Nb6C5 on top of Ga2AsSb(110) / r2SCAN meta-GGA / interfacial energy: 1.45 J m⁻²
WSi2 on Si(111), with segregated Cl / r2SCAN meta-GGA / interfacial energy: 1.54 J m⁻²
Nb5Sb4 on SiGe(110) / r2SCAN meta-GGA / interfacial energy: 0.76 J m⁻²
TaB on AlN(10-10) / r2SCAN meta-GGA / interfacial energy: 2.99 J m⁻²
titanium silicon carbide on top of Ga2AsP(110) / r2SCAN meta-GGA / interfacial energy: -0.76 J m⁻²
RhSn on Si(111) / r2SCAN meta-GGA / interfacial energy: 0.05 J m⁻²
NiSi on ZnTe(001) / r2SCAN meta-GGA / interfacial energy: 1.57 J m⁻²
ruthenium dioxide on top of zinc selenide (001) / r2SCAN meta-GGA / interfacial energy: 0.14 J m⁻²
Mo2B on AlGaSb2(001) / r2SCAN meta-GGA / interfacial energy: 1.60 J m⁻²
ScRh on top of cadmium sulfide (10-10) / r2SCAN meta-GGA / interfacial energy: -0.48 J m⁻²
LaPb3 on top of gallium arsenide (001) / r2SCAN meta-GGA / interfacial energy: -0.16 J m⁻²
LaTe on AlN(10-10) / r2SCAN meta-GGA / interfacial energy: 1.77 J m⁻²
Pd3Sn on top of Ga2AsP(001) / r2SCAN meta-GGA / interfacial energy: 0.56 J m⁻²
dimolybdenum boride on top of zinc oxide (10-10) / r2SCAN meta-GGA / interfacial energy: 1.87 J m⁻²
LaCu2 on Ga2AsSb(110) / r2SCAN meta-GGA / interfacial energy: -1.23 J m⁻²
rhodium monoarsenide on top of 4H-SiC(000-1) / r2SCAN meta-GGA / interfacial energy: 1.13 J m⁻²
Er3Si5 on top of silicon(110), with Mg segregation / r2SCAN meta-GGA / interfacial energy: 0.49 J m⁻²
platinum ditelluride on top of germanium(110) / r2SCAN meta-GGA / interfacial energy: 0.57 J m⁻²
molybdenum disilicide on top of silicon(110), with Ti segregation / r2SCAN meta-GGA / interfacial energy: 1.19 J m⁻²
RuGa on top of zinc telluride (110) / r2SCAN meta-GGA / interfacial energy: 0.88 J m⁻²
AuZn on top of cadmium sulfide (0001) / r2SCAN meta-GGA / interfacial energy: 0.20 J m⁻²
RhSn2 on top of aluminum nitride (000-1) / r2SCAN meta-GGA / interfacial energy: 1.98 J m⁻²
Sc2Pt on AlN(000-1) / r2SCAN meta-GGA / interfacial energy: 1.25 J m⁻²
V3Pt on top of zinc oxide (10-10) / r2SCAN meta-GGA / interfacial energy: 1.21 J m⁻²
tantalum disilicide on top of AlGaAs2(001) / r2SCAN meta-GGA / interfacial energy: 1.64 J m⁻²
pentatitanium trisilicide on top of silicon(001), with Ca segregation / r2SCAN meta-GGA / interfacial energy: 0.70 J m⁻²
vanadium disilicide on top of germanium(110) / r2SCAN meta-GGA / interfacial energy: 1.60 J m⁻²
ScIr on top of 6H-SiC(000-1) / r2SCAN meta-GGA / interfacial energy: 1.70 J m⁻²
Co2Si on c-BN(001) / r2SCAN meta-GGA / interfacial energy: 4.07 J m⁻²
ZrCu5 on 4H-SiC(0001) / r2SCAN meta-GGA / interfacial energy: 1.43 J m⁻²
platinum dibismuthide on top of H-terminated diamond(001) / r2SCAN meta-GGA / interfacial energy: 1.02 J m⁻²
Au5Sn on AlN(0001) / r2SCAN meta-GGA / interfacial energy: 1.45 J m⁻²